DFT results

With DD-RSH-CAM, we obtain for Nb on Sc's site in cubic Sc2O3 in Ia-3 (on the 8a site with 6 O neighbours at a mean 2.12 Å) a distance from the Nb atom to its nearest neighbour, O (charge +2) of 1.98 Å, a displacement of the Nb atom from the lattice site (charge +2) of 0.00 Å, a distance from the Nb atom to its nearest neighbour, O (charge +1) of 2.06 Å, a displacement of the Nb atom from the lattice site (charge +1) of 0.00 Å, a distance from the Nb atom to its nearest neighbour, O (charge 0) of 2.13 Å and a displacement of the Nb atom from the lattice site (charge 0) of 0.00 Å.